scalar-relativistic r²SCAN gives an isolated Ti⁰–Lu⁰ atom pair (lowest-energy spin-unrestricted solution found) a 2M_S at R = 0.3 Å of 1, a 2M_S at R = 0.35 Å of 1, a 2M_S at R = 0.4 Å of 1, a 2M_S at R = 0.45 Å of 1, a 2M_S at R = 0.5 Å of 1 and a 2M_S at R = 0.6 Å of 1.

RPBE//r²SCAN+rVV10 gives the reaction AlCl3(g) → AlCl2* + Cl* (dissociative adsorption; AlCl2 goes to the N atom and Cl to the Al atom) at two bonded surface atoms (bare Al and bare N) on bare AlN(10-10) surface (lateral cell area of 1.23 nm²) (remark: r2SCAN+rVV10 missed its lab check on barriers) an E_a from the adsorbed state of 0.09 eV, an apparent activation energy (TS relative to the separated reactants) of -2.77 eV and an activation energy for the back reaction of 0.27 eV.

DD-PBE0 gives self-trapped holes (a peroxide at charge +2) in amorphous In-Ga-Zn oxide (In:Ga:Zn = 4:2:3) (on atoms within a few Å of an O site at the top of the valence band, originally bonded to Ga at 1.83 Å, Zn at 1.89 Å, Zn at 1.92 Å) (remark: a learned potential made the glass; not checked against measurements, and a related check on crystals missed; a single hole may be bound too weakly; one site in one model) an effective U of the defect of -1.00 eV.

DFT (r2SCAN) gives WSi2 (#139) (C11b phase, pure shear stress on the (001) plane in the [110] direction) (remark: this method missed its lab check) an ideal shear strength (first maximum of the true stress) of 39.5 GPa and a theoretical shear strength normalised by the shear modulus of 0.179.

DFT (PBEsol) gives amorphous Ir65O35 (melt-quenched) (remark: its elements have begun to separate, so it may depend on the cell's size; a learned potential made the glass) a Fermi-level density of states of 0.84 states/(eV atom).

DFT (PBEsol) gives polar orthorhombic (Pca21) ZrO2 with Sc on 12.5% of the cation sites and Ta on 12.5% of the cation sites (stress-free, one quasi-random Zr24Sc4Ta4O64 cell, uniform polarization reversal with oxygen crossing the cation planes, through Pbcm) (remark: not checked against measurements) an energy barrier for polarization reversal of 129.7 meV per formula unit, an energy difference between the reversed and initial states at fixed dopant positions of 0.5 meV per formula unit and a spontaneous polarization P_s (half the switched charge along c) of 67.0 μC/cm2.

r²SCAN+rVV10 predicts that the reaction O-H* + HfCl4 → O-HfCl3* + HCl (first ligand exchange) on hydroxylated monoclinic HfO2(001), with 7.6 bridging OH per nm² (1.06 nm² cell) (remark: not checked against measurements) has an energy of adsorption before reaction, with negative values for bound states of -2.85 eV, a reaction energy with both reactants and products at infinite separation of -1.56 eV, a reaction energy at the most stable site found, from separated reactants to separated products of -2.07 eV, an E_rxn with the gaseous product still adsorbed, relative to the separated reactants of -2.07 eV and an energy cost of desorbing the gaseous product from the surface of 0.51 eV.

B2GP-PLYP-D3(BJ)//ωB97X-D3(BJ) predicts that gaseous COBr2 (name: carbonyl bromide) (remark: not checked against measurements) has an adiabatic ionisation energy (cation relaxes to weakly associated fragments) of 10.39 eV, an EA_vert of 0.13 eV, an EA_ad of 1.88 eV and an anion vertical electron detachment energy (VEDE) of 3.89 eV.

PBE0-D3(BJ) on r²SCAN+rVV10 geometries gives one Ne atom in non-crystalline SiCN hydrogenated to 21 at.% H (cell formula Si46N32C26H28) (lowest-energy interstitial site of one cell, centre 2.6 Å from the nearest pristine host atom, shortest contact with the host Ne···H 2.61 Å) (remark: not checked against measurements; the glass is a bond-switching model) an E(host + dissolved gas) − E(host) − E(free gas) of -0.08 eV.

harmonic transition-state theory on r²SCAN+rVV10//rev-vdW-DF2 gives the reaction Si2H6* → 2 SiH3* on Si-terminated C54-TiSi2(111) precovered with 3.7 N(CH3)2 per nm² (1.36 nm² cell) (remark: the same calculation in rev-vdW-DF2 missed its lab check on clean surfaces' barriers; the layer rearranges into a higher form than its reference, and a lower one may exist) a 300 °C reverse rate constant per site at unit coverages, log10(k/s⁻¹) of 5.7 and a log10 of the reactive uptake coefficient at 300 °C, excluding site blocking by the layer of -8.3.

DFT (r2SCAN) predicts that an O atom (bonded to 4 In; 2.57 Å from the defect) at an O vacancy holding two H (charge 0; as two H on metals; the missing O was bonded to 4 In; nearest metals In at 1.9 Å, In at 2.2 Å, In at 2.4 Å, In at 2.4 Å and Ga at 3.4 Å) in amorphous indium gallium zinc oxide with an atomic ratio of In:Ga:Zn = 3:1:2 (remark: not checked against measurements; a learned potential made the glass; with the core hole its sign may differ) has an O 1s binding energy shift in the initial-state approximation, relative to the O mean in the pristine film of 0.68 eV and a defect-induced initial-state shift in the O 1s binding energy of the same atom of 0.10 eV.

PBEsol ΔSCF on r²SCAN geometries gives a Ti atom (bonded to 1 C at 2.03 Å and 5 N at 2.06 to 2.25 Å; bonded to the added C; in the electrode's outer plane) at C on O's site (2.2 Å into the monoclinic HfO2(010) from the electrode's outer plane) in a stack of TiN(001)/HfO2(010)/TiN(001) heterostructure with HfO2 in the monoclinic phase (remark: atoms' shifts narrowly missed their lab check; one small model of the interface; the stack has a lower, rebuilt form; includes a wider rearrangement of the stack) a XPS binding-energy shift of Ti 2p from the same atom's defect-free value of 0.14 eV, an initial-state component of the Ti 2p CLS vs. the same atom in the defect-free cell of -0.05 eV and a Ti 2p chemical shift due to final-state effects, relative to the same atom in the defect-free system of 0.19 eV.